An ordered monolayer of the thiol C11H24S (R-SH → RS* + ½ H2, R = undecyl) on unmodified TiN (100) surface (molecular coverage 3.2 nm⁻², 2 per periodic cell) was studied in optB88-vdW on rev-vdW-DF2 geometries (remark: this kind of calculation missed its lab check; such changes were mostly too negative; noisy by about 0.05 eV), where its ΔΦ equals 0.76 eV.
Within optB88-vdW on rev-vdW-DF2 geometries, an ordered monolayer of the phosphonic acid C6H7O3P (R-PO(OH)2 → RPO3* + H2, R = phenyl) on clean Ru(0001) (molecular coverage 4.54 nm⁻², 2 per periodic cell) (remark: this kind of calculation missed its lab check; such changes were mostly too negative; noisy by about 0.05 eV) is found to have a ΔΦ of -1.29 eV.
An ordered monolayer of the carboxylic acid C9H18O2 (R-COOH → RCOO* + ½ H2, R = octyl) on clean Au(111) (molecular coverage 3.92 nm⁻², 2 per periodic cell) was studied in BEEF-vdW on rev-vdW-DF2 geometries (remark: this kind of calculation missed its lab check; such changes were mostly too negative; without the herringbone reconstruction), where its ΔΦ equals -0.63 eV.
An ordered monolayer of the thiol C6H6S (R-SH → RS* + H*, R = phenyl, H* on a surface anion) on α-Al2O3 (surface orientation (0001), no adsorbates) (molecular coverage 3.41 nm⁻², 2 per periodic cell) was studied in rev-vdW-DF2 (remark: this kind of calculation missed its lab check; such changes were mostly too negative), where its surface-dipole contribution to the work function change on coating (vacuum-level step, no band bending) equals -0.01 eV.
An ordered monolayer of the amine C8H19N (R-NH2 → RNH2*, R = octyl) on clean Co(0001) (molecular coverage 4.76 nm⁻², 1 per periodic cell) was studied in optB88-vdW on rev-vdW-DF2 geometries (remark: this kind of calculation missed its lab check; such changes were mostly too negative; noisy by about 0.05 eV), where its ΔΦ equals -2.97 eV.
Within BEEF-vdW on rev-vdW-DF2 geometries, an ordered monolayer of the phosphonic acid C4H11O3P (R-PO(OH)2 → RPO3H* + ½ H2, R = butyl) on bare Cu(100) (4.51 molecules per nm², 2 per cell) (remark: this kind of calculation missed its lab check; such changes were mostly too negative) is found to have a ΔΦ of -0.78 eV.
An ordered monolayer of the thiol C11H24OS (R-SH → RS* + H*, R = 11-hydroxyundecyl, H* on a surface anion) on bare anatase TiO2(101) (5.17 molecules per nm², 2 per cell) was studied in rev-vdW-DF2 (remark: this kind of calculation missed its lab check; such changes were mostly too negative; protons moved, so the layer isn't quite the equation's product), where its surface-dipole contribution to the work function change on coating (vacuum-level step, no band bending) equals -0.45 eV.
An ordered monolayer of the thiol C12H26S (R-SH → RS* + ½ H2, R = dodecyl) on clean Mo(110) (molecular coverage 4.09 nm⁻², 2 per periodic cell) was studied in r2SCAN+rVV10 on rev-vdW-DF2 geometries (remark: this kind of calculation missed its lab check; such changes were mostly too negative), where its ΔΦ equals -2.00 eV.
Within BEEF-vdW on rev-vdW-DF2 geometries, an ordered monolayer of the phosphonic acid C11H25O3P (R-PO(OH)2 → RPO3H* + ½ H2, R = undecyl) on clean W(110) (molecular coverage 3.54 nm⁻², 1 per periodic cell) (remark: this kind of calculation missed its lab check; such changes were mostly too negative) is found to have a ΔΦ of -1.96 eV.
An ordered monolayer of the alkene C14H28 (Si-H* + R-CH=CH2 → Si-CH2CH2R*, R = dodecyl) on Si(111) with a full monolayer of atomic H in atop positions (molecular coverage 5.21 nm⁻², 2 per periodic cell) was studied in r2SCAN+rVV10 on rev-vdW-DF2 geometries (remark: this kind of calculation missed its lab check; such changes were mostly too negative), where its surface-dipole contribution to the work function change on coating (vacuum-level step, no band bending) equals -0.92 eV.
An ordered monolayer of the phosphonic acid C10H6F17O3P (R-PO(OH)2 → RPO3H* + H*, R = 1H,1H,2H,2H-perfluorodecyl, H* on a surface anion) on bare m-ZrO2(-111) surface (molecular coverage 2.25 nm⁻², 1 per periodic cell) was studied in optB88-vdW on rev-vdW-DF2 geometries (remark: this kind of calculation missed its lab check; such changes were mostly too negative; protons moved, so the layer isn't quite the equation's product), where its surface-dipole contribution to the work function change on coating (vacuum-level step, no band bending) equals 0.19 eV.
An ordered monolayer of the carboxylic acid C13H26O2 (R-COOH → RCOO* + H*, R = dodecyl, H* on a surface anion) on bare Cu2O(111) (4.84 molecules per nm², 3 per cell) was studied in optB88-vdW on rev-vdW-DF2 geometries (remark: this kind of calculation missed its lab check; such changes were mostly too negative; a non-stoichiometric surface may be more stable; not every molecule is bonded to the surface; protons moved, so the layer isn't quite the equation's product; includes a rearrangement of the surface), where its surface-dipole contribution to the work function change on coating (vacuum-level step, no band bending) equals -1.53 eV.
An ordered monolayer of the sulfonic acid C18H38O3S (R-SO3H → RSO3* + H*, R = octadecyl, H* on a surface anion) on bare m-WO3(001) surface (molecular coverage 1.84 nm⁻², 1 per periodic cell) was studied in r2SCAN+rVV10 on rev-vdW-DF2 geometries (remark: this kind of calculation missed its lab check; such changes were mostly too negative; protons moved, so the layer isn't quite the equation's product), where its surface-dipole contribution to the work function change on coating (vacuum-level step, no band bending) equals -0.47 eV.
Within optB88-vdW on rev-vdW-DF2 geometries, an ordered monolayer of the phosphonic acid C10H6F17O3P (R-PO(OH)2 → RPO3H* + ½ H2, R = 1H,1H,2H,2H-perfluorodecyl) on clean Ag(111) (molecular coverage 2.78 nm⁻², 1 per periodic cell) (remark: this kind of calculation missed its lab check; such changes were mostly too negative; noisy by about 0.05 eV) is found to have a ΔΦ of 0.95 eV.
Within optB88-vdW on rev-vdW-DF2 geometries, an ordered monolayer of the thiol C4H10S (R-SH → RS* + ½ H2, R = butyl) on clean Ni(111) (molecular coverage 4.81 nm⁻², 1 per periodic cell) (remark: this kind of calculation missed its lab check; such changes were mostly too negative; noisy by about 0.05 eV) is found to have a ΔΦ of -1.62 eV.
Within r2SCAN+rVV10 on rev-vdW-DF2 geometries, an ordered monolayer of the silanetriol C18H40O3Si (O-H* + R-Si(OH)3 → O-Si(OH)2R* + H2O, R = octadecyl) on 4H-SiC(0001), with one OH on each top Si atom (molecular coverage 4.07 nm⁻², 1 per periodic cell) (remark: this kind of calculation missed its lab check; on the hexagonally stacked one of this polytype's two terraces; such changes were mostly too negative; the silanes aren't cross-linked) is found to have a surface-dipole contribution to the work function change on coating (vacuum-level step, no band bending) of 0.81 eV.
An ordered monolayer of the thiol C2H6S (R-SH → RS* + ½ H2, R = ethyl) on bare Ta(110) (4.35 molecules per nm², 1 per cell) was studied in rev-vdW-DF2 (remark: this kind of calculation missed its lab check; such changes were mostly too negative), where its ΔΦ equals -2.37 eV.
An ordered monolayer of the phosphonic acid C4H11O3P (R-PO(OH)2 → RPO3H* + H*, R = butyl, H* on a surface anion) on bare m-HfO2(001) surface (molecular coverage 2.53 nm⁻², 2 per periodic cell) was studied in optB88-vdW on rev-vdW-DF2 geometries (remark: this kind of calculation missed its lab check; such changes were mostly too negative; protons moved, so the layer isn't quite the equation's product; includes a rearrangement of the surface), where its surface-dipole contribution to the work function change on coating (vacuum-level step, no band bending) equals -2.19 eV.
An ordered monolayer of the alkene C14H28 (Ge-H* + R-CH=CH2 → Ge-CH2CH2R*, R = dodecyl) on 2×1 reconstruction of Ge(100) with one H at each end of every dimer (molecular coverage 3.13 nm⁻², 1 per periodic cell) was studied in r2SCAN+rVV10 on rev-vdW-DF2 geometries (remark: this kind of calculation missed its lab check; such changes were mostly too negative), where its surface-dipole contribution to the work function change on coating (vacuum-level step, no band bending) equals -0.68 eV.
Within rev-vdW-DF2, an ordered monolayer of the aminosilane C12H29NSi (O-H* + R-SiMe2(NMe2) → O-SiMe2R* + HNMe2, R = octyl) on α-quartz SiO2(0001) with a surface concentration of geminal silanols of 9.7 × 10¹⁴ cm⁻² (molecular coverage 1.95 nm⁻², 2 per periodic cell) (remark: this kind of calculation missed its lab check; such changes were mostly too negative) is found to have a surface-dipole contribution to the work function change on coating (vacuum-level step, no band bending) of -0.91 eV.